When the RuNi3La4Si4(001) surface (P-4m2, tetragonal) is calculated with RPBE, the RPBE-calculated hydrogen adsorption energy ΔE_H* is -0.192 eV, the RPBE Ead(CO) is -1.38 eV and the difference in adsorption energy (H minus CO) calculated with the RPBE functional is 1.19 eV.